Relaxed structures from a DFT study of an O vacancy holding one H in amorphous In-Ga-Mg oxide (In:Ga:Mg = 1:1:1)

They can include metastable forms and reference structures, such as a clean host or a free molecule. Learned potentials proposed many of the starting structures, and made any amorphous part.

A periodic cell (Ga22HIn22Mg22O87, charge +1), relaxed in r2SCAN:
154
Lattice="12.3275 0 0 0 12.3275 0 0 0 12.3275" pbc="T T T"
O 11.248 3.555 0.202
In 1.1 3.255 0.398
Mg 3.154 9.161 0.533
Mg 7.683 1.549 0.602
O 6.58 10.005 0.744
O 5.906 2.668 0.824
In 4.205 3.968 0.851
In 11.317 5.631 0.896
O 4.45 7.729 0.906
In 6.606 7.853 0.878
Mg 2.128 12.244 0.87
Mg 2.417 6.554 1.027
O 4.046 12.267 1.034
O 11.088 0.968 1.234
O 0.991 5.204 1.275
O 8.688 7.796 1.307
Ga 10.242 8.702 1.296
O 7.175 5.396 1.425
O 11.509 10.141 1.519
In 9.961 11.703 1.835
O 2.614 3.031 1.896
O 11.525 7.462 1.885
O 8.535 2.569 2.093
Mg 10.397 3.125 2.059
O 7.875 0.134 2.151
Ga 7.283 10.757 2.267
In 6.825 3.713 2.545
O 10.029 5.093 2.54
O 2.761 9.706 2.454
O 0.001 3.066 2.653
Mg 8.406 6.417 2.681
Mg 4.203 11.342 2.716
O 8.99 10.035 2.787
O 1.341 12.111 2.754
O 4.814 4.304 2.873
Mg 0.705 10.202 2.912
O 2.775 6.449 3.021
O 6.468 7.391 2.972
In 12.185 1.165 3.289
In 1.466 4.508 3.297
Mg 3.771 2.519 3.412
O 5.909 10.511 3.438
Mg 4.801 6.232 3.477
Ga 2.697 8.246 3.642
Ga 11.797 7.223 3.7
O 10.287 0.315 3.88
O 3.982 0.602 3.953
In 8.381 1.43 3.958
O 0.855 8.4 4.033
Ga 5.925 8.775 4.007
O 10.091 7.835 4.28
Ga 10.113 4.831 4.421
O 12.105 5.528 4.372
Ga 9.937 9.677 4.352
O 11.642 10.416 4.435
O 6.854 2.915 4.462
O 10.032 2.957 4.464
O 8.344 5.628 4.573
O 4.275 8.199 4.592
O 2.616 3.411 4.737
Mg 2.151 12.252 4.705
O 0.331 0.699 5.34
O 2.066 10.347 5.316
O 7.254 0.339 5.439
O 5.291 5.868 5.431
O 6.981 8.647 5.537
In 5.085 0.438 5.729
O 9.297 10.764 5.686
Ga 10.996 12.021 5.672
Ga 0.435 9.597 5.754
In 6.955 4.461 5.934
In 8.593 7.289 5.913
Mg 7.161 10.679 5.95
In 3.7 4.623 6.032
O 5.181 10.714 6.248
Mg 0.147 5.075 6.404
O 10.406 5.077 6.362
O 2.051 5.704 6.39
Mg 5.258 7.714 6.404
O 2.998 0.347 6.51
In 10.457 2.806 6.516
O 0.501 8.183 6.872
O 10.039 0.798 6.979
O 0.108 3.177 6.979
O 5.24 3.698 7.023
O 9.922 8.458 6.996
In 3.318 10.416 6.953
O 11.809 10.777 6.992
Mg 7.738 1.328 7.127
In 1.451 1.639 7.07
O 8.407 3.255 7.148
O 7.568 6.068 7.315
O 3.447 8.149 7.381
Ga 9.547 10.163 7.483
O 5.726 1.028 7.641
Ga 1.774 7.061 7.558
O 7.747 10.52 7.812
Mg 11.354 7.713 8.112
In 9.239 5.099 8.24
O 0.058 5.983 8.177
Ga 4.773 2.482 8.302
O 2.957 2.779 8.441
O 5.93 8.094 8.454
H 2.658 10.522 8.677
O 0.91 0.54 8.858
Mg 9.882 0.597 8.995
In 0.106 10.943 9.038
O 8.048 1.218 9.099
O 9.79 6.964 9.144
Ga 4.074 7.642 9.068
Ga 6.867 9.552 9.082
O 10.204 10.937 9.09
Mg 6.567 6.274 9.167
O 2.257 6.771 9.387
Mg 6.148 0.363 9.512
O 10.623 4.037 9.495
O 4.655 5.921 9.548
Ga 12.286 4.893 9.636
O 0.199 8.911 9.65
O 7.648 4.654 9.693
O 5.691 2.449 9.933
Ga 7.489 2.801 9.869
O 5.805 10.767 10.021
In 2.14 1.71 10.138
O 3.875 0.396 10.195
Mg 3.124 4.662 10.228
In 3.652 10.7 10.418
O 1.209 3.837 10.469
O 8.107 9.618 10.499
O 10.701 1.427 10.555
Ga 1.135 7.585 10.589
O 3.898 8.633 10.628
Ga 10.326 7.094 10.828
O 12.096 6.316 10.949
Ga 9.893 10.298 10.873
Ga 10.243 3.13 11.064
O 11.729 11.199 11.145
O 6.624 6.815 11.311
O 3.388 2.826 11.518
O 8.422 2.964 11.535
Mg 4.652 6.864 11.466
O 6.734 0.391 11.573
Ga 7.231 10.923 11.598
O 10.62 8.727 11.691
Ga 11.675 0.584 11.836
In 7.771 5.117 11.824
O 9.705 5.768 11.892
O 1.102 1.211 12.017
In 4.806 1.246 11.957
O 3.422 5.48 12.044
O 2.158 10.662 11.954
Mg 0.307 9.719 12.1
O 9.087 11.303 12.213
O 1.534 8.051 12.319

A periodic cell (Ga22HIn22Mg22O87, charge +1), relaxed in HSE06:
154
Lattice="12.3275 0 0 0 12.3275 0 0 0 12.3275" pbc="T T T"
O 11.235 3.55 0.21
In 1.078 3.253 0.392
Mg 3.145 9.158 0.541
Mg 7.681 1.552 0.6
O 6.602 10.015 0.739
O 5.897 2.663 0.822
In 4.196 3.956 0.849
In 11.297 5.618 0.922
O 4.467 7.76 0.893
In 6.609 7.872 0.877
Mg 2.128 12.246 0.871
Mg 2.39 6.546 1.016
O 4.037 12.298 1.056
O 11.103 0.937 1.231
O 0.97 5.194 1.273
O 8.68 7.81 1.339
Ga 10.248 8.686 1.29
O 7.197 5.37 1.427
O 11.499 10.13 1.524
In 9.952 11.701 1.827
O 2.595 3.035 1.871
O 11.515 7.447 1.895
O 7.877 0.137 2.15
O 8.534 2.559 2.093
Mg 10.39 3.123 2.082
Ga 7.28 10.765 2.27
In 6.817 3.696 2.53
O 2.756 9.708 2.454
O 10.026 5.086 2.557
O 12.319 3.047 2.664
Mg 8.394 6.405 2.683
Mg 4.193 11.35 2.72
O 8.983 10.059 2.799
O 1.338 12.109 2.756
O 4.813 4.29 2.855
Mg 0.701 10.203 2.916
O 2.775 6.454 2.998
O 6.451 7.387 2.958
In 12.181 1.147 3.288
In 1.442 4.503 3.282
Mg 3.74 2.515 3.388
O 5.895 10.499 3.417
Mg 4.801 6.223 3.453
Ga 2.696 8.241 3.626
Ga 11.795 7.231 3.713
O 10.286 0.319 3.879
O 3.979 0.611 3.962
In 8.385 1.435 3.957
O 0.859 8.402 4.028
Ga 5.914 8.769 3.998
O 10.11 7.86 4.309
Ga 9.941 9.694 4.346
Ga 10.113 4.835 4.438
O 12.107 5.532 4.373
O 11.648 10.42 4.443
O 6.89 2.946 4.454
O 10.022 2.962 4.473
O 8.364 5.657 4.593
O 4.268 8.197 4.583
O 2.618 3.449 4.696
Mg 2.145 12.244 4.712
O 0.33 0.69 5.337
O 2.063 10.346 5.335
O 7.247 0.354 5.433
O 5.296 5.868 5.411
O 6.971 8.649 5.528
In 5.078 0.432 5.728
O 9.304 10.763 5.694
Ga 11 12.021 5.678
Ga 0.435 9.597 5.761
In 6.96 4.47 5.932
In 8.579 7.31 5.921
In 3.707 4.633 5.989
Mg 7.159 10.687 5.955
O 5.18 10.723 6.242
Mg 0.163 5.042 6.415
O 10.423 5.047 6.376
O 2.062 5.681 6.411
Mg 5.25 7.708 6.391
O 2.991 0.34 6.506
In 10.457 2.799 6.511
O 0.501 8.169 6.861
In 3.327 10.414 6.948
O 10.054 0.803 6.984
O 0.111 3.141 6.968
O 5.223 3.706 7
O 9.9 8.452 7.022
O 11.809 10.772 6.999
Mg 7.718 1.348 7.123
In 1.441 1.604 7.093
O 8.409 3.262 7.146
O 7.578 6.062 7.313
O 3.456 8.142 7.377
Ga 9.544 10.163 7.488
O 5.714 1.035 7.628
Ga 1.778 7.055 7.553
O 7.746 10.509 7.808
Mg 11.354 7.689 8.091
In 9.242 5.091 8.24
O 0.072 5.968 8.176
Ga 4.767 2.493 8.283
O 2.95 2.734 8.438
O 5.936 8.09 8.46
H 2.695 10.516 8.671
O 0.934 0.514 8.878
Mg 9.863 0.6 8.993
In 0.088 10.943 9.04
O 8.038 1.233 9.091
O 9.814 6.936 9.144
Ga 4.077 7.64 9.064
Ga 6.864 9.556 9.084
O 10.198 10.944 9.092
Mg 6.562 6.269 9.169
O 2.258 6.789 9.381
Mg 6.134 0.378 9.508
O 10.628 4.046 9.515
Ga 12.292 4.898 9.646
O 4.654 5.925 9.565
O 0.203 8.923 9.642
O 7.656 4.663 9.702
O 5.691 2.457 9.906
Ga 7.481 2.81 9.872
O 5.809 10.778 10.018
In 2.162 1.702 10.146
O 3.88 0.385 10.224
Mg 3.132 4.666 10.261
In 3.661 10.694 10.422
O 1.218 3.843 10.483
O 8.106 9.635 10.494
O 10.696 1.419 10.554
Ga 1.136 7.601 10.575
O 3.904 8.64 10.612
Ga 10.352 7.092 10.822
O 12.11 6.324 10.941
Ga 9.893 10.3 10.875
Ga 10.241 3.119 11.066
O 11.733 11.193 11.145
O 6.629 6.815 11.332
O 3.412 2.825 11.506
O 8.421 2.975 11.531
Mg 4.656 6.874 11.472
O 6.732 0.4 11.571
Ga 7.238 10.935 11.594
O 10.611 8.726 11.688
Ga 11.679 0.578 11.83
In 7.791 5.137 11.827
O 9.714 5.8 11.912
O 1.102 1.217 12.01
In 4.809 1.24 11.968
O 2.175 10.664 11.959
O 3.436 5.484 12.065
Mg 0.314 9.727 12.109
O 9.091 11.312 12.205
O 1.534 8.056 12.309

A periodic cell (Ga22HIn22Mg22O87, net moment 1 μB), relaxed in r2SCAN:
154
Lattice="12.3275 0 0 0 12.3275 0 0 0 12.3275" pbc="T T T"
O 11.236 3.574 0.211
In 1.089 3.273 0.38
Mg 3.182 9.182 0.434
Mg 7.68 1.545 0.577
O 6.594 9.996 0.698
O 5.902 2.66 0.792
In 4.199 3.958 0.811
Mg 2.152 12.229 0.827
In 11.31 5.66 0.884
O 4.436 7.722 0.862
In 6.589 7.849 0.854
Mg 2.428 6.566 0.983
O 4.058 12.304 1.034
O 11.124 0.974 1.228
O 0.986 5.226 1.258
O 8.667 7.803 1.308
Ga 10.221 8.724 1.3
O 7.159 5.398 1.396
O 11.529 10.158 1.505
In 9.98 11.72 1.804
O 2.601 3.051 1.872
O 11.516 7.489 1.888
O 7.894 0.132 2.127
O 8.538 2.572 2.063
Mg 10.398 3.148 2.078
Ga 7.307 10.749 2.211
O 2.778 9.717 2.407
In 6.812 3.707 2.502
O 10.015 5.116 2.523
O 0.001 3.083 2.658
Mg 8.377 6.417 2.658
O 9.029 10.033 2.745
Mg 4.208 11.364 2.704
O 1.382 12.113 2.746
O 4.807 4.309 2.835
O 6.45 7.393 2.95
Mg 0.719 10.217 2.887
O 2.777 6.455 2.983
In 12.227 1.166 3.258
In 1.465 4.535 3.278
Mg 3.757 2.539 3.385
O 5.927 10.51 3.369
Mg 4.795 6.229 3.468
Ga 2.718 8.253 3.585
Ga 11.824 7.269 3.7
O 10.308 0.343 3.855
O 3.988 0.631 3.935
In 8.392 1.447 3.93
O 0.895 8.44 4.022
Ga 5.924 8.792 3.984
O 10.123 7.861 4.3
Ga 9.969 9.698 4.327
O 6.856 2.934 4.424
O 10.017 2.999 4.426
Ga 10.103 4.878 4.401
O 12.107 5.564 4.35
O 11.676 10.437 4.418
O 8.332 5.665 4.555
O 4.28 8.19 4.551
O 2.615 3.441 4.712
Mg 2.182 12.267 4.744
O 0.341 0.717 5.325
O 7.284 0.376 5.412
O 5.273 5.864 5.422
O 6.973 8.657 5.516
O 2.094 10.411 5.458
O 9.291 10.776 5.637
Ga 11.003 12.046 5.638
In 5.115 0.498 5.694
Ga 0.464 9.635 5.78
In 6.947 4.471 5.905
In 8.588 7.315 5.913
Mg 7.178 10.704 5.914
In 3.683 4.622 6.051
O 5.192 10.762 6.085
O 10.389 5.118 6.335
Mg 0.124 5.133 6.383
O 2.035 5.713 6.382
Mg 5.234 7.723 6.373
O 3.032 0.486 6.518
In 10.454 2.833 6.469
O 0.462 8.166 6.84
O 10.037 0.828 6.941
O 0.095 3.235 6.908
O 5.241 3.651 6.967
O 9.884 8.475 7.026
O 11.724 10.78 6.972
Mg 7.78 1.325 7.113
In 1.432 1.704 7.053
O 8.412 3.269 7.112
In 3.418 10.516 7.088
O 7.56 6.066 7.293
O 3.443 8.114 7.355
Ga 1.769 7.085 7.543
Ga 9.596 10.214 7.455
O 5.76 1.024 7.629
O 7.771 10.567 7.777
Mg 11.328 7.721 8.124
In 9.23 5.095 8.223
O 0.033 5.982 8.181
Ga 4.777 2.467 8.286
O 5.943 8.113 8.42
O 2.987 2.884 8.472
O 0.768 0.716 8.829
H 1.98 10.544 8.811
Mg 9.954 0.638 8.972
Ga 4.074 7.654 9.039
Ga 6.893 9.573 9.036
In 0.156 10.941 9.017
O 8.096 1.238 9.082
Mg 6.572 6.295 9.14
O 9.76 6.936 9.145
O 10.226 10.981 9.083
O 2.24 6.787 9.374
Mg 6.199 0.358 9.482
O 10.606 4.015 9.484
O 4.656 5.927 9.506
Ga 12.262 4.886 9.631
O 7.633 4.653 9.669
O 0.013 8.802 9.658
O 5.706 2.431 9.913
Ga 7.498 2.802 9.856
O 5.843 10.778 10.009
O 3.841 0.406 10.144
In 2.112 1.727 10.107
Mg 3.123 4.637 10.166
In 3.594 10.69 10.203
O 1.191 3.839 10.467
O 8.138 9.615 10.453
O 10.678 1.432 10.591
Ga 1.074 7.566 10.56
O 3.913 8.646 10.599
Ga 10.324 7.119 10.817
Ga 9.916 10.311 10.848
O 12.07 6.276 10.973
Ga 10.235 3.138 11.077
O 11.744 11.2 11.136
O 6.615 6.819 11.282
Mg 4.643 6.854 11.422
O 6.746 0.394 11.549
O 3.392 2.817 11.489
O 8.411 2.981 11.528
Ga 7.232 10.913 11.546
O 10.593 8.736 11.715
Ga 11.697 0.582 11.824
In 7.766 5.129 11.796
In 4.802 1.227 11.906
O 9.689 5.793 11.888
O 2.182 10.674 11.885
O 1.112 1.221 12.011
O 3.415 5.468 11.998
Mg 0.318 9.723 12.085
O 9.089 11.299 12.195
O 1.533 8.058 12.276

A periodic cell (Ga22HIn22Mg22O87, net moment 1 μB), relaxed in HSE06:
154
Lattice="12.3275 0 0 0 12.3275 0 0 0 12.3275" pbc="T T T"
O 11.221 3.568 0.217
In 1.063 3.268 0.377
Mg 3.173 9.18 0.447
Mg 7.676 1.55 0.575
O 6.615 10.004 0.69
O 5.893 2.649 0.797
In 4.19 3.944 0.807
Mg 2.149 12.235 0.836
In 11.293 5.65 0.901
O 4.449 7.746 0.851
In 6.592 7.867 0.85
Mg 2.404 6.556 0.97
O 4.047 12.323 1.054
O 11.142 0.937 1.221
O 0.965 5.216 1.257
O 8.659 7.819 1.339
Ga 10.227 8.709 1.296
O 7.185 5.372 1.397
O 11.518 10.146 1.515
O 2.583 3.052 1.846
In 9.968 11.718 1.793
O 11.508 7.474 1.895
O 7.894 0.134 2.123
O 8.538 2.562 2.063
Mg 10.389 3.154 2.1
Ga 7.303 10.757 2.211
O 2.772 9.719 2.41
In 6.806 3.692 2.488
O 10.016 5.113 2.537
O 12.321 3.062 2.664
Mg 8.368 6.408 2.659
Mg 4.196 11.37 2.71
O 4.807 4.296 2.814
O 9.021 10.057 2.756
O 1.376 12.115 2.753
O 6.435 7.389 2.934
Mg 0.718 10.22 2.897
O 2.775 6.458 2.96
In 12.215 1.15 3.259
In 1.442 4.529 3.262
O 5.913 10.497 3.347
Mg 3.73 2.535 3.36
Mg 4.795 6.222 3.436
Ga 2.715 8.247 3.572
Ga 11.821 7.275 3.709
O 10.304 0.343 3.854
O 3.986 0.641 3.942
In 8.396 1.453 3.928
O 0.897 8.44 4.016
Ga 5.915 8.785 3.974
O 10.138 7.886 4.318
Ga 9.974 9.717 4.322
O 6.892 2.966 4.416
O 10.012 3.004 4.431
Ga 10.108 4.883 4.417
O 12.107 5.566 4.351
O 11.683 10.441 4.431
O 4.272 8.194 4.542
O 8.356 5.693 4.574
O 2.621 3.479 4.669
Mg 2.173 12.267 4.75
O 0.335 0.712 5.324
O 7.279 0.392 5.405
O 5.282 5.867 5.393
O 6.966 8.66 5.504
O 2.092 10.414 5.466
Ga 11.007 12.044 5.649
In 5.106 0.493 5.693
O 9.304 10.777 5.65
Ga 0.467 9.638 5.789
In 6.955 4.483 5.902
In 8.578 7.335 5.92
Mg 7.178 10.713 5.919
In 3.692 4.64 5.999
O 5.196 10.774 6.084
O 10.407 5.087 6.349
Mg 0.141 5.1 6.394
O 2.045 5.693 6.397
Mg 5.23 7.715 6.36
O 3.023 0.487 6.511
In 10.455 2.828 6.464
O 0.472 8.159 6.832
O 10.05 0.834 6.947
O 0.098 3.2 6.902
O 5.227 3.682 6.952
O 9.874 8.468 7.041
O 11.737 10.779 6.984
Mg 7.763 1.348 7.109
In 1.42 1.671 7.079
O 8.415 3.277 7.11
In 3.426 10.507 7.072
O 7.569 6.063 7.289
O 3.457 8.1 7.347
Ga 1.776 7.077 7.536
Ga 9.593 10.206 7.462
O 5.747 1.045 7.611
O 7.771 10.548 7.771
Mg 11.336 7.702 8.108
In 9.234 5.09 8.223
O 0.052 5.966 8.182
Ga 4.775 2.494 8.267
O 5.948 8.106 8.427
O 2.984 2.854 8.482
O 0.799 0.692 8.853
H 1.979 10.539 8.861
Mg 9.929 0.631 8.972
Ga 4.076 7.654 9.037
Ga 6.882 9.578 9.037
In 0.151 10.931 9.025
O 8.082 1.25 9.074
Mg 6.564 6.287 9.141
O 9.784 6.913 9.141
O 10.225 10.981 9.084
O 2.241 6.82 9.366
Mg 6.17 0.375 9.475
O 10.612 4.024 9.503
O 4.651 5.932 9.524
Ga 12.27 4.887 9.642
O 12.323 8.797 9.642
O 7.642 4.662 9.677
O 5.706 2.442 9.888
Ga 7.491 2.809 9.859
O 5.84 10.791 9.998
In 2.137 1.719 10.117
O 3.848 0.389 10.174
Mg 3.14 4.619 10.198
In 3.583 10.685 10.214
O 8.133 9.633 10.446
O 1.199 3.841 10.485
Ga 1.069 7.581 10.546
O 10.676 1.421 10.585
O 3.921 8.657 10.585
Ga 10.352 7.119 10.806
Ga 9.915 10.309 10.847
O 12.083 6.28 10.97
Ga 10.234 3.123 11.076
O 11.751 11.189 11.133
O 6.617 6.816 11.303
Mg 4.643 6.862 11.428
O 6.741 0.402 11.546
O 3.422 2.811 11.478
O 8.41 2.989 11.523
Ga 7.235 10.925 11.537
O 10.583 8.735 11.712
Ga 11.703 0.572 11.813
In 7.788 5.148 11.797
In 4.804 1.214 11.922
O 9.697 5.828 11.902
O 2.187 10.675 11.907
O 1.113 1.227 12.005
O 3.428 5.468 12.015
Mg 0.325 9.732 12.11
O 9.094 11.307 12.184
O 1.531 8.062 12.264

A periodic cell (Ga22HIn22Mg22O87, charge -1), relaxed in r2SCAN:
154
Lattice="12.3275 0 0 0 12.3275 0 0 0 12.3275" pbc="T T T"
O 11.222 3.581 0.198
Mg 3.207 9.189 0.34
In 1.094 3.285 0.359
Mg 7.684 1.542 0.588
O 6.594 10.002 0.692
O 5.89 2.639 0.822
In 4.205 3.969 0.809
In 11.304 5.687 0.849
Mg 2.153 12.195 0.831
O 4.418 7.706 0.871
In 6.574 7.857 0.856
Mg 2.421 6.576 0.968
O 4.045 12.3 1.086
O 11.121 0.988 1.24
O 0.975 5.23 1.257
Ga 10.202 8.721 1.347
O 7.183 5.389 1.362
O 8.629 7.829 1.377
O 11.539 10.177 1.559
In 9.985 11.726 1.816
O 2.596 3.071 1.867
O 11.522 7.498 1.909
O 7.892 0.133 2.148
O 8.548 2.569 2.065
Mg 10.404 3.155 2.059
Ga 7.318 10.743 2.203
O 2.769 9.717 2.391
In 6.819 3.711 2.479
O 10.013 5.118 2.507
O 12.322 3.086 2.663
Mg 8.358 6.404 2.658
Mg 4.203 11.342 2.731
O 4.813 4.321 2.826
O 9.043 10.043 2.761
O 1.385 12.12 2.771
O 6.429 7.371 2.95
Mg 0.724 10.229 2.92
O 2.761 6.452 2.971
In 12.231 1.173 3.273
In 1.458 4.54 3.262
Mg 3.753 2.537 3.369
O 5.936 10.492 3.353
Mg 4.779 6.235 3.455
Ga 2.72 8.252 3.56
Ga 11.838 7.281 3.715
O 10.312 0.349 3.867
O 3.997 0.639 3.92
In 8.394 1.454 3.933
Ga 5.921 8.782 3.981
O 0.913 8.449 4.053
O 12.099 5.566 4.349
O 10.133 7.863 4.316
Ga 9.982 9.698 4.348
O 6.849 2.936 4.401
O 10.015 3.005 4.428
Ga 10.107 4.885 4.388
O 8.33 5.663 4.547
O 4.274 8.18 4.532
O 11.69 10.437 4.455
O 2.607 3.446 4.691
Mg 2.196 12.288 4.771
O 0.33 0.725 5.344
O 7.296 0.398 5.424
O 5.267 5.856 5.4
O 6.962 8.652 5.517
O 2.105 10.465 5.552
O 9.284 10.783 5.639
Ga 10.994 12.051 5.647
In 5.128 0.534 5.676
Ga 0.492 9.656 5.829
In 6.934 4.467 5.882
In 8.569 7.305 5.917
Mg 7.164 10.711 5.916
In 3.673 4.63 6.028
O 5.184 10.799 6.028
O 10.378 5.124 6.329
Mg 0.116 5.113 6.373
O 2.011 5.696 6.353
Mg 5.228 7.707 6.371
O 3.062 0.616 6.484
In 10.437 2.831 6.47
O 0.075 3.23 6.919
O 5.224 3.62 6.913
O 0.457 8.167 6.869
O 10.026 0.831 6.965
O 9.861 8.473 7.016
O 11.681 10.787 6.99
Mg 7.76 1.327 7.14
In 1.44 1.738 7.054
O 8.395 3.265 7.093
In 3.482 10.608 7.194
O 7.526 6.048 7.276
O 3.478 8.004 7.329
Ga 1.79 7.078 7.519
Ga 9.602 10.215 7.461
O 5.753 1.019 7.642
O 7.777 10.563 7.774
Mg 11.277 7.611 8.053
In 9.198 5.059 8.222
O 0.041 5.919 8.175
Ga 4.774 2.476 8.27
O 5.956 8.123 8.429
O 2.999 2.918 8.508
O 0.827 0.698 8.816
Mg 9.897 0.641 8.993
Ga 4.071 7.664 9.046
In 0.081 11.006 9.025
O 8.065 1.266 9.109
Mg 6.568 6.31 9.145
O 9.718 6.861 9.123
Ga 6.907 9.579 9.052
O 10.202 10.999 9.109
H 1.515 10.075 9.214
O 2.226 6.842 9.359
Mg 6.128 0.379 9.519
O 10.594 3.955 9.463
O 4.649 5.922 9.509
Ga 12.258 4.818 9.617
O 7.618 4.661 9.679
O 11.97 8.464 9.754
O 5.677 2.47 9.911
Ga 7.465 2.817 9.905
In 3.535 10.668 10.014
O 5.882 10.79 10.028
In 2.148 1.697 10.123
O 3.877 0.409 10.193
Mg 3.154 4.58 10.161
O 1.196 3.773 10.453
O 8.157 9.614 10.467
O 10.688 1.401 10.594
Ga 1.025 7.502 10.558
O 3.954 8.639 10.625
Ga 10.511 7.243 10.699
Ga 9.908 10.32 10.895
O 12.131 6.132 11.017
Ga 10.235 3.105 11.069
O 11.728 11.189 11.169
O 6.607 6.841 11.283
Mg 4.638 6.846 11.417
O 3.394 2.813 11.516
O 8.418 3.005 11.548
Ga 7.212 10.926 11.533
O 6.734 0.418 11.566
Ga 11.705 0.574 11.847
In 7.865 5.227 11.768
O 9.737 5.977 11.847
O 10.567 8.785 11.814
O 2.181 10.682 11.864
O 1.117 1.213 12.027
In 4.785 1.202 11.962
O 3.399 5.462 11.986
Mg 0.319 9.729 12.139
O 1.517 8.059 12.246
O 9.067 11.346 12.207

A periodic cell (Ga22HIn22Mg22O87, charge -1), relaxed in HSE06:
154
Lattice="12.3275 0 0 0 12.3275 0 0 0 12.3275" pbc="T T T"
O 11.212 3.571 0.206
Mg 3.197 9.179 0.339
In 1.073 3.275 0.36
Mg 7.681 1.547 0.587
O 6.615 10.013 0.688
O 5.88 2.626 0.831
In 4.196 3.952 0.81
Mg 2.146 12.184 0.827
In 11.297 5.676 0.859
O 4.431 7.723 0.864
In 6.578 7.877 0.854
Mg 2.409 6.562 0.962
O 4.03 12.306 1.096
O 11.137 0.951 1.236
O 0.963 5.214 1.259
Ga 10.209 8.705 1.336
O 7.211 5.365 1.364
O 8.625 7.842 1.401
O 11.525 10.164 1.559
O 2.581 3.066 1.849
In 9.972 11.721 1.802
O 11.516 7.483 1.913
O 7.891 0.137 2.146
O 8.549 2.561 2.064
Mg 10.398 3.161 2.082
Ga 7.309 10.755 2.21
O 2.76 9.716 2.388
In 6.815 3.699 2.467
O 10.021 5.117 2.519
O 12.316 3.062 2.672
Mg 8.357 6.397 2.657
Mg 4.183 11.343 2.732
O 4.814 4.309 2.808
O 9.031 10.065 2.768
O 1.38 12.113 2.772
O 6.418 7.371 2.934
Mg 0.717 10.224 2.917
O 2.762 6.453 2.955
In 12.223 1.152 3.267
In 1.437 4.532 3.251
O 5.918 10.482 3.339
Mg 3.729 2.53 3.353
Mg 4.781 6.229 3.426
Ga 2.717 8.246 3.545
Ga 11.835 7.287 3.72
O 10.307 0.35 3.865
O 3.993 0.642 3.93
In 8.396 1.46 3.93
O 0.915 8.449 4.047
Ga 5.913 8.776 3.972
O 10.15 7.888 4.332
Ga 9.986 9.716 4.336
O 6.888 2.972 4.395
O 10.008 3.012 4.433
Ga 10.111 4.891 4.402
O 12.103 5.57 4.351
O 4.266 8.186 4.522
O 11.696 10.44 4.46
O 8.355 5.695 4.563
O 2.614 3.48 4.658
Mg 2.185 12.279 4.779
O 0.326 0.721 5.338
O 7.285 0.412 5.417
O 5.275 5.866 5.375
O 6.953 8.656 5.507
O 2.099 10.468 5.58
O 9.29 10.781 5.643
Ga 10.992 12.055 5.649
In 5.115 0.52 5.68
Ga 0.487 9.656 5.838
In 6.942 4.484 5.879
In 8.561 7.329 5.924
Mg 7.162 10.718 5.926
In 3.682 4.654 5.981
O 5.181 10.805 6.056
O 10.395 5.097 6.341
Mg 0.13 5.093 6.385
O 2.021 5.684 6.372
Mg 5.22 7.71 6.359
O 3.049 0.62 6.479
In 10.437 2.83 6.463
O 0.077 3.205 6.903
O 5.212 3.657 6.901
O 0.463 8.163 6.872
O 10.035 0.841 6.965
O 9.856 8.463 7.036
O 11.676 10.792 6.991
Mg 7.741 1.354 7.131
In 1.433 1.722 7.065
O 8.399 3.277 7.093
In 3.472 10.607 7.204
O 7.538 6.048 7.273
O 3.49 7.992 7.333
Ga 1.796 7.074 7.521
Ga 9.611 10.21 7.459
O 5.738 1.044 7.626
O 7.787 10.547 7.769
Mg 11.285 7.593 8.053
In 9.203 5.056 8.222
O 0.057 5.902 8.183
Ga 4.776 2.508 8.252
O 5.963 8.122 8.44
O 3.001 2.902 8.52
O 0.85 0.702 8.83
Mg 9.869 0.638 8.99
In 0.077 11.042 9.018
O 8.051 1.28 9.098
Mg 6.567 6.308 9.147
O 9.736 6.836 9.127
Ga 4.077 7.66 9.05
Ga 6.905 9.587 9.05
O 10.207 11.004 9.107
H 1.465 10.054 9.204
O 2.232 6.856 9.356
Mg 6.106 0.4 9.513
O 10.599 3.957 9.479
O 4.653 5.926 9.528
Ga 12.265 4.811 9.631
O 7.63 4.672 9.689
O 11.962 8.428 9.768
O 5.679 2.486 9.886
Ga 7.46 2.829 9.907
In 3.546 10.664 10.019
O 5.886 10.807 10.016
In 2.172 1.698 10.133
O 3.879 0.397 10.219
Mg 3.173 4.564 10.187
O 1.206 3.768 10.472
O 8.154 9.636 10.461
O 10.682 1.392 10.59
Ga 1.028 7.487 10.558
O 3.962 8.645 10.619
Ga 10.533 7.239 10.694
Ga 9.908 10.324 10.892
O 12.141 6.116 11.028
Ga 10.232 3.092 11.071
O 11.732 11.185 11.163
O 6.614 6.842 11.305
Mg 4.644 6.849 11.426
O 3.422 2.804 11.511
O 8.417 3.011 11.542
Ga 7.217 10.939 11.526
O 6.728 0.427 11.565
Ga 11.707 0.567 11.838
In 7.884 5.246 11.77
O 10.553 8.787 11.807
O 9.747 5.998 11.862
O 2.183 10.674 11.859
O 1.116 1.214 12.019
In 4.785 1.187 11.979
O 3.417 5.457 12.002
Mg 0.319 9.726 12.13
O 1.517 8.052 12.242
O 9.071 11.362 12.194
